Simulation summary

| Formula | Space group | System | Theory | Remark | Result |
|---|---|---|---|---|---|
| OOH adsorbed on Ru(0001) precovered with 1.9 (EtCp) per nm² | - | 1.59 nm² cell | rev-vdW-DF2 | this method missed its lab check on clean surfaces; an adsorbed state may be short-lived | ΔEf [H2O(g)/H2(g) reference] 2.66 eV |
| gas-phase ion-pair formation e⁻ + CoFCl(tmeda) → CoCl(tmeda)⁺ + F⁻ + e⁻ | - | tmeda: tetramethylethylenediamine | r2SCAN-D4//ωB97X-D3(BJ) | not checked against measurements | thermodynamic threshold energy at 0 K 7.29 eV |
| molybdenum hemicarbide | Pbcn | interstitial palladium | DFT-r2SCAN | - | Pd Bader charge -0.59 e; μ(Pd) 0 μ_B; defect relaxation volume 17.3 Å³; shortest Pd-Mo interatomic distance 2.32 Å; shortest Pd-C interatomic distance 2.33 Å |
| a 5-atom Sb cluster on Pt(111) | - | unreacted with the surface | r2SCAN+rVV10 | this method missed its lab check; a larger cell may hold a lower, longer shape; the program warned about an electronic state | flat-lying to heaped or upright conversion energy 2.69 eV |
| Ta(110) slab, initially bare, with Cl surface coverage of 1.1 atoms per square nanometre | - | reaction 1/2 Cl2(g) → Cl(surface), surface unit cell of 0.92 nm² | RPBE//r2SCAN+rVV10 | r2SCAN+rVV10 missed its lab check | avg. reaction energy, zero to current coverage -2.90 eV |
| elementary step Al(C2H5)Br* → Al(C2H5)* + Br* on D0₂₃-type ZrAl3(110) with Al termination | - | - | optB88-vdW//rev-vdW-DF2 | this method puts whole depositions too far uphill | ΔE of reaction with adsorbates at infinite separation -0.06 eV |
| Mg substituting for Ni at the Σ3 (111)[1-10] symmetric tilt grain boundary in CsCl-type NiAl | - | one solute atom per 0.57 nm² | DFT-r2SCAN | not checked against measurements; the fracture surfaces are metastable | change in ideal work of separation per segregant atom, Rice-Wang thermodynamic model, segregant at its most favourable site on either fracture surface (negative if embrittling) -1.92 eV; change in work of separation per unit area (solute at its most stable site on either fracture surface) -0.54 J/m²; E_seg^FS (substitutional in bulk NiAl → lowest-energy site on either fracture surface, negative = bound) -2.24 eV |
| amorphous In-Ga-Zn-O (In:Ga:Zn = 2:3:1) | - | Ga atom (bonded to 5 O; to 4 O without the defect; 3.22 Å from the defect) at interstitial H (charge -1; as H on metal; nearest metals In at 1.8 Å, Ga at 1.9 Å, In at 2.5 Å, Zn at 2.6 Å and In at 3.2 Å) | DFT-r2SCAN | such values missed their lab check; a learned potential made the glass; usually not the lowest form at this charge | ⁷¹Ga NMR quadrupolar coupling parameter C_Q 11.2 MHz; quadrupolar asymmetry parameter ηQ 0.51 |